Computed values

SrSc2O2 (space group I4/mmm)
functional: r2SCAN+rVV10
net spin moment: 0.00 μB per atom

Sc3Zr2N4 (space group R-3m)
functional: DFT (r2SCAN)
mass per unit volume: 5.23 g/cm3
ΔE vs. competing phases: 61 meV/atom
atomization energy per atom: 6.60 eV/atom
total DOS at the Fermi energy: 0.32 per eV per atom

YWN3 (space group C2/c)
functional: hybrid DFT (HSE06)
calculated direct gap Eg^dir: 3.54 eV
calculated E_gap with SO coupling: 3.36 eV

YInSe3 (space group R3m)
functional: optB86b-vdW
net spin moment: 0.00 μB per atom

Zr3NiGe3 (20-1) surface (space group C2/m), ISPIN = 1
functional: DFT (r2SCAN)
surface energy: 1.62 J m⁻²

La2C2Te (101) surface (space group C2/c)
functional: r2SCAN+rVV10
vacuum work function: 2.82 eV

Zr2Zn3Al (space group Pmm2)
functional: r2SCAN+rVV10
bulk modulus: 119 GPa

Nb4Fe4Si7 (310) surface (space group I4/mmm)
functional: DFT (r2SCAN)
surface energy: 2.41 J m⁻²